Calculated properties

- Y₃BiAs (space group Pnma): r2SCAN+rVV10 ⟨q_Bader⟩(Y) 1.37 e, ⟨q_Bader⟩(Bi) -1.99 e, ⟨q_Bader⟩(As) -2.12 e
- La2MgAs2 (space group P4/mbm): r2SCAN+rVV10 plasma frequency 1.56 eV, rms band velocity at the Fermi level 4.53 ×10⁵ m/s, figure of merit ρ_0λ 95.9 ×10⁻¹⁶ Ω m², plasma frequency along the direction where it is lowest 1.52 eV, largest principal plasma frequency 1.63 eV, ρλ along the most favorable axis 86.1 ×10⁻¹⁶ Ω m²